Calculated properties

BN [P-6m2], neutral B-site vacancy (site 1 of 2), B-rich case, periodic cell with 48 atoms by rev-vdW-DF2 → defect formation enthalpy ΔH_f 10.0 eV
SnPb5S4Se2 [P2/m], neutral Se-site vacancy (site 1 of 2), relative to the pure elements, supercell of 24 atoms by PET-MAD-S 1.6 (machine-learned potential) → defect formation enthalpy ΔH_f 2.6 eV
Ni2CuZn intermetallic [Fm-3m], neutral antisite Ni on the Cu sublattice, relative to the pure elements, supercell of 32 atoms by SevenNet-0 (machine-learned potential) → defect formation enthalpy ΔH_f 0.1 eV
Sc4S3Se3, neutral S-site vacancy (3-fold site) in a sheet, relative to the pure elements, supercell of 20 atoms by WC (remark: doubtful: it includes the strain energy of another functional's geometry) → defect formation enthalpy ΔH_f 4.0 eV